According to r²SCANh, Ca16Ge15O46(CO2) (P-1) has an E_form of -2.40 eV/atom.
At the r²SCANh level, Y4Bi8Ta3NbO28 (P2/m) shows a calculated direct band gap of 2.95 eV, a calculated Eg (with SOC) of 2.31 eV, a density of 8.39 g cm⁻³ and a formation energy ΔEcp relative to the most competing phases of 62 meV/atom.